[MACE-MPA-0 (machine-learned potential)] Co5Ga (C2/m, #12): formation energy = -0.1 eV/atom
[WC] BaCu4As2 (R-3m) (remark: doubtful: it includes the strain energy of another functional's geometry): formation energy = -0.3 eV/atom
[DFT (PBEsol)] HfNbTi3C5 (I4mm): formation energy = -0.9 eV/atom
[DFT (PBEsol)] AlCuSe2 (P42/m, #84): formation energy = -0.5 eV/atom
[OFR2] Hf2N3Sc2 (C2/m, #12) (remark: doubtful: it includes the strain energy of another functional's geometry): formation energy = -1.8 eV/atom
[r²SCAN+SOC] PtZn3 (I4/mmm) (remark: doubtful: it includes the strain energy of another functional's geometry): formation energy = -0.4 eV/atom
[MACE-MPA-0+D3(BJ) (machine-learned potential)] AlB2BaGaO7 (R3, #146): formation energy = -2.8 eV/atom
[DFT (PBEsol)] BrCa3ClIP (Pmmm, #47): formation energy = -1.8 eV/atom
[OFR2] SiTa3V2 (Cmmm, #65) (remark: doubtful: it includes the strain energy of another functional's geometry): formation energy = -0.2 eV/atom
[hybrid DFT (HSE06)] AuGaZr4 (P4/mcc, #124) (remark: doubtful: it includes the strain energy of another functional's geometry): formation energy = -0.4 eV/atom
[SOGGA11] PbSn3Ti12 (Imm2, #44) (remark: doubtful: it includes the strain energy of another functional's geometry): formation energy = -0.3 eV/atom
[PET-OMAD-S (machine-learned potential)] Ga2Mg3Zn3 (Cmcm, #63): formation energy = -0.1 eV/atom
[r²SCAN+D3(BJ)-ATM] O11SrTa4 (P6322, #182): formation energy = -3.2 eV/atom
[SevenNet-0 (machine-learned potential)] MgO3Sn (Cmcm, #63): formation energy = -2.0 eV/atom
[DFT (r2SCAN)] Ag2Au5In3 (C2/c, #15): formation energy = -0.1 eV/atom
[r²SCAN+SOC] TaMoSi2C4 (P3m1) (remark: doubtful: it includes the strain energy of another functional's geometry): formation energy = 0.0 eV/atom
[DFT (PBEsol)] GaSe2Y3 (Immm, #71): formation energy = -1.5 eV/atom
[hybrid DFT (HSE06)] BiLa3S2 (P-3m1, #164) (remark: doubtful: it includes the strain energy of another functional's geometry): formation energy = -2.0 eV/atom
[hybrid DFT (HSE06)] Al3Ga2P3Sb2 (Cm, #8): formation energy = -0.5 eV/atom
[PET-OMat-S (machine-learned potential)] MgAgZn2 (I-4m2): formation energy = -0.1 eV/atom
[MACE-MPA-0 (machine-learned potential)] BiCu4Sn3 (Pmm2, #25): formation energy = 0.0 eV/atom
[DFT (r2SCAN)] GdRbTe4 (P4/nbm, #125) (remark: doubtful: it includes the strain energy of another functional's geometry): formation energy = -1.1 eV/atom
[DFT (PBEsol)] CaGa2P2O7 (R32): formation energy = -2.1 eV/atom
[rVV10] STeTi (P2/m, #10): formation energy = -1.0 eV/atom